Simulation summary

tetragonal Ga$_{2}$Co$_{4}$WMg [P4/mmm] was studied in r2SCAN, where its volume equals 12 Å³/atom.
Within HSE06, tetragonal Pb$_{2}$GeO$_{4}$ (lead orthogermanate) [I4/mmm] (16 GPa) is found to have a volume of 12 Å³/atom.
Within optPBE-vdW, V3MnGa2C2 [P3m1] is found to have a density of states within about 0.4 eV of the Fermi energy of 0.610 states/eV per atom, a spin polarisation near the Fermi level of 2.95 % and a maximum atom-resolved spin moment of 2.321 μB.
Within optPBE-vdW, hexagonal Pt$_{7}$Fe$_{2}$ [P$\bar{6}$2m] is found to have a net magnetization of 0.9 μB per atom.
hexagonal beta-CuCNS (under uniaxial strain of -2.4% in the [1$\bar{1}$00] direction) was studied in PBEsol, where its hole effective mass m$_{h}$* harmonically averaged over directions equals 0.772 mₑ, its strain energy E$_{s}$ equals 1.199 meV per atom and its longitudinal stress in uniaxial tension (+) or compression (−) equals -0.887 GPa.
Within PBEsol, trigonal PdCo$_{2}$La$_{6}$ [P$\bar{3}$1m] is found to have a ΔE$_{f}$ of -0.2 eV/atom.
Within PET-MAD-S 1.6+D3(BJ) (machine-learned potential), cubic Na$_{3}$TeF [Pm$\bar{3}$m] (+1% (001) biaxial strain) is found to have a strain energy E$_{s}$ of 1.108 meV per atom and an average in-plane stress (tensile positive) of 0.922 GPa.
Within r2SCAN, tetragonal Fe$_{4}$RuTi$_{5}$ [P4/mmm] is found to have a lattice parameter a of 2.970 angstrom, a c of 14.82 angstrom, a mass per unit volume of 7.161 g/cc, a nearest-neighbor distance averaged over all atoms of 2.564 angstrom, a distance from ruthenium to the closest atom in its first coordination shell of 2.616 angstrom and a d$_{max}$ from Ru to its first coordination shell of 2.616 angstrom.
Within PET-OMat-S (machine-learned potential), rhombohedral CrVTi$_{3}$N$_{5}$ [R3m] is found to have a ΔE$_{f}$ of -1.4 eV/atom.
Within r2SCAN, tetragonal Cr$_{4}$WNb$_{5}$ [P4/mmm] is found to have an elastic stiffness coefficient c$_{33}$ of 369.9 GPa, an elastic stiffness coefficient c$_{44}$ of 34.76 GPa, a Hill-averaged Poisson ratio of 0.380, a longitudinal wave velocity of the polycrystalline aggregate of 5.605 km/s, a polycrystalline shear wave velocity of 2.468 km/s and a Debye temperature derived from elastic moduli of 335.3 K.
tetragonal In$_{2}$Cu$_{9}$Ge [I4/mmm] (I4/mmm ordered phase, 67% dissimilar pairs) was studied in PET-OMat-S (machine-learned potential), where its polycrystalline shear wave velocity equals 1.873 km/s and its Debye temperature derived from elastic moduli equals 262.2 K.
orthorhombic Be$_{4}$CdS$_{3}$Te$_{2}$ [Imm2] was studied in PET-OMAD-S (machine-learned potential), where its Voigt–Reuss–Hill shear modulus equals 35.26 GPa, its VRH-averaged elastic modulus E equals 90.50 GPa, its Hill-averaged Poisson ratio equals 0.283, its longitudinal wave velocity of the polycrystalline aggregate equals 5.171 km/s, its polycrystalline shear wave velocity equals 2.844 km/s and its Debye temperature derived from elastic moduli equals 353.5 K.